Calculated properties

Compound; Space group; Functional; Remark; Zone-centre transverse optical phonon frequency [1/cm]; measured
CsCl-type caesium iodide; Pm-3m; PBE0; -; 49.0; zone-centre TO phonon 64.2 cm⁻¹ (CsCl type, infrared absorption)
cubic SrTiO3; Pm-3m; optB86b-vdW; the highest polar mode's; 531; -
TlCl; Pm-3m; HSEsol; -; 46.1; zone-centre TO phonon 63 cm⁻¹ (infrared reflectivity oscillator fit)
gamma-CuI; F-43m; HSE06+D3; -; 146; zone-centre TO phonon 16.5 meV
CsCl-type caesium bromide; Pm-3m; PBEsol; -; 68.7; zone-centre TO phonon 74 cm⁻¹ (CsCl structure, 300 K, inelastic neutron scattering)
ErPO4 (erbium(III) phosphate); I41/amd; r2SCAN+rVV10; the highest polar mode's; 1069; -
pyrophanite (MnTiO3); R-3; HSE06+D3; "D3 may have made this false; the highest polar mode's"; 711; -
BiTeI; P3m1; PBE0; the highest polar mode's; 154; -